non-polar orthorhombic (Pbcn) Hf0.5Zr0.5O2 with Sc on 6.25% of the cation sites and H on 3.12% of the anion sites, stress-free, one quasi-random Hf15Zr15Sc2O62H2 cell
functional: r²SCAN+rVV10
Q_Bader(Sc), mean: 2.12 e
Q_Bader(Hf), mean: 2.73 e
Q_Bader(Zr), mean: 2.70 e
Q_Bader(O), mean: -1.36 e
Q_Bader(H), mean: -0.67 e